Calculated properties

Formula; System; Method; Remark; Result
amorphous InGaZnO4 cooled from the melt at 270 K/ps; "10 non-hydroxyl O atoms (those within 4 Å of the defect) at interstitial H (charge +1; as a hydroxyl; nearest metals Zn at 2.5 Å, Zn at 2.5 Å, In at 2.7 Å, Ga at 3.0 Å and Ga at 3.0 Å)"; DFT-r2SCAN; "not checked against measurements; a learned potential made the glass; without the cell's charged background, about 0.2 eV higher per unit of positive charge"; mean initial-state O 1s binding-energy shift (relative to the same atoms without the defect) 0.20 eV
dried amorphous SiO2, with strained, exposed Si and 1.4 free OH per nm²; band of the O-H stretch of OH bonded to Si (one mode per cell) at the reacting site before the step O-H* + HfCl4 → O-HfCl3* + HCl, 1.5 nm² cell; DFT-PBEsol; "not checked against measurements; one small patch, and a learned potential made the glass; rough, from few k-points"; infrared intensity (per cell, summed over both in-plane directions) 100 km/mol
SiH3SiH2 adsorbed on Ru(0001) already carrying 11.8 Si adatoms per square nanometre; 1.02 nm² cell; RPBE//rev-vdW-DF2; "the same calculation in rev-vdW-DF2 missed its lab check on clean surfaces; the surface itself rearranges; the layer rearranges into a lower form than its reference"; formation energy (against SiH4(g) and H2(g)) -0.46 eV
H interstitial in amorphous In-Zn-O (In:Zn = 5:1); mean over samples; DD-PBE0; "a learned potential made the glass; the activation energy is too high, to judge by measurements"; long-range migration barrier from the deepest site (charge +1) 1.30 eV